{"formula": "MoTiZr(110) slab", "sg": "I4mm", "case": "slab: large", "xc": "the study of adsorption in BEEF-vdW (on RPBE's structures)", "Bayesian error estimate σ for the adsorption energy of hydrogen (BEEF-vdW) [eV]": 0.05}
{"formula": "Ga4La2Ba6O15", "sg": "Cc", "xc": "r2SCAN", "incompressibility [GPa]": 90}
{"formula": "SnMgNd2O6", "sg": "P2_1/c", "xc": "HSE06", "remark": "4f levels left out", "computed minimum vertical gap between the valence and conduction bands [eV]": 6.04}
{"formula": "GaNiY2Si5(111) slab", "sg": "Amm2", "case": "non-spin-polarized", "xc": "r2SCAN", "E_surf [J/m^2]": 1.20}
{"formula": "CdCu2SiTe2Se2(001) slab", "sg": "Fmm2", "xc": "r2SCAN+rVV10", "E_surf [J/m^2]": 0.44}
{"formula": "Pr2Te4O11", "sg": "C2/c", "case": "(001) surface", "xc": "HSE06, as a correction to r2SCAN", "remark": "4f levels left out", "electron affinity (EA) from the HSE06 hybrid functional [eV]": 1.51, "HSE06 ionisation potential (IP) [eV]": 6.27}
{"formula": "PSe2", "sg": "C2", "xc": "optB86b-vdW", "theoretical density [g/cc]": 4.17, "ΔE vs. competing phases [meV/atom]": 31}
{"formula": "SnMgK2Te4(100) slab", "sg": "I-42m", "xc": "r2SCAN+rVV10", "ionization potential (IP) [eV]": 5.73}
{"formula": "indium trifluoride (InF3)", "sg": "R-3c", "case": "(01-15) surface plane", "xc": "r2SCAN", "ionization potential (IP) [eV]": 9.23}
{"formula": "Cu8Ge3", "sg": "C2/m", "xc": "PBEsol", "incompressibility [GPa]": 142}
{"formula": "GeC6As2H18Cl4(001) slab", "sg": "P2_1/c", "xc": "r2SCAN+rVV10", "E_surf [J/m^2]": 0.12}
{"formula": "Mo2TbRbO8", "sg": "C2/c", "xc": "the study of doping limits (r2SCAN, against HSE06's band edges)", "n-type doping limit below the conduction band minimum [eV]": 0.17, "p-type dopability limit above the valence band edge [eV]": 1.68}
{"formula": "TiIn7As8S32", "sg": "I-4", "xc": "r2SCAN+rVV10", "ΔE_f [eV/atom]": -0.34}
{"formula": "AlGaAg2S4", "sg": "I-4", "xc": "r2SCANh", "net magnetic moment μ [Bohr magnetons per atom]": 0.00}
{"formula": "TiSn15Te16", "sg": "Im-3m", "case": "(13-41) surface", "xc": "r2SCAN+rVV10", "E_surf [J/m^2]": 0.39}
{"formula": "AlSc3C2", "sg": "P6_3/mmc", "xc": "r2SCAN", "remark": "the magnetic order is undecided", "net magnetic moment μ [Bohr magnetons per atom]": 0.17}